crystal  symmetry  case  method  result
Al3In2BN6  P1  -  PET-OMat-S (machine-learned potential)  ΔHf -0.80 eV atom⁻¹
cubic diindium trioxide  -  neutral interstitial O, 40-atom host supercell, O-rich regime  DFT (PBE)  defect formation energy 1.69 eV
orthorhombic MnP (manganese monophosphide)  Pnma, #62  (001) surface plane, t_film = 5.8 Å  DFT (PBEsol)  D(E) averaged from about 0.2 eV below to about 0.2 eV above EF 0.780 states/eV per atom; spin polarization P close to the Fermi level -20.39 %; maximum local spin moment 2.045 μB
SnSiGe2  P3m1  Sb substituting for Sn, 1 in 9  PET-OMat-S (machine-learned potential)  substitutional energy 0.25 eV